When RuCoSi (space group P4/nmm, No. 129) (-1.5% biaxial strain in the (001) plane) is calculated with DFT-PBEsol, the lattice parameter a is 3.456 Å, the c lattice constant is 5.880 Å, the mass per unit volume is 8.895 g/cm3, the mean nearest-neighbour distance is 2.314 Å, the shortest Co–X distance (X in the first shell) is 2.293 Å and the longest Co bond length in the first coordination shell is 2.655 Å.

We ran SevenNet-0+D3(BJ) (machine-learned potential) on NaSrHfNbO6 (space group F-43m) (+3% biaxial strain in the (001) plane, other dimensions held) and found that its strain energy is 30.77 meV atom⁻¹ and its mean biaxial stress (tension positive) is 11.46 GPa.

We ran DFT-HSE06 on RbTe3 (space group C2/m, No. 12) (on the lattice of KTe3) and found that its calculated bandgap is 0.0 eV.

We ran DFT-r2SCAN on BaSrAl4S8 (space group C222) (-2% biaxial strain in the (100) plane) and found that its V/N is 24 Å^3/atom.

We ran DFT-HSE06 on NaIF (space group I4/mmm, No. 139) and found that its calculated bandgap is 1.2 eV.

We ran PET-OMat-S (machine-learned potential) on ScBi2Te4 (space group R-3m, No. 166) (remark: doubtful: it includes the strain energy of another functional's geometry) and found that its formation enthalpy is -0.4 eV per atom.

When FeGaO4 (space group I41md) (+1.6% biaxial strain in the (001) plane) is calculated with HSE12s, the largest atomic spin magnetic moment is 3.210 μ_B.

We ran PET-OMat-S+D3(BJ) (machine-learned potential) on YAlCl6 (space group C2) (-1% biaxial strain in the (001) plane) and found that its strain energy is 1.017 meV atom⁻¹ and its mean biaxial stress (tension positive) is -0.640 GPa.

We ran optB86b-vdW on Ba4Se3 (space group R-3m) (remark: doubtful: it includes the strain energy of another functional's geometry) and found that its formation enthalpy is -1.8 eV per atom.

When CrAu2 (space group I4/mmm, No. 139) (+2.4% uniaxial strain along [001]) is calculated with r2SCAN+SOC, the net magnetic moment μ is 0.0 μ_B/atom.

When Hf4Ru3Co (space group Pmmm) (+1% biaxial strain in the (001) plane) is calculated with DFT-PBEsol, the net magnetic moment μ is 0.1 μ_B/atom.

We ran mBEEF on Mo2Ni (space group I4/mcm, No. 140) (on the lattice of Nb2Ni) and found that its density of states within about 0.2 eV of the Fermi energy is 1.046 states/eV per atom.

When MgTaCo2 (space group Fm-3m, No. 225) (on the lattice of MgTaRu2) is calculated with HSEsol, the largest atomic spin magnetic moment is 1.658 μ_B.

We ran r2SCAN+rVV10 on HNiO2 (space group Pmn21, No. 31) and found that its density of states within about 0.2 eV of the Fermi energy is 0.259 states/eV per atom.

When CSe (space group Pnma) (at 1 GPa) is calculated with HSE06+D3, the b-axis lattice constant is 6.533 Å, the mass per unit volume is 2.827 g/cm3, the mean nearest-neighbour distance is 1.658 Å, the shortest Se–X distance (X in the first shell) is 1.658 Å, the longest Se bond length in the first coordination shell is 1.658 Å and the volumetric strain is -19.11 %.

When MnS2 (space group P-3m1) is calculated with r2SCAN-L (remark: doubtful: it includes the strain energy of another functional's geometry), the formation enthalpy is -0.8 eV per atom. When MnS2 (Pa-3) is measured, the formation enthalpy is -53.5 kcal/mol (298 K).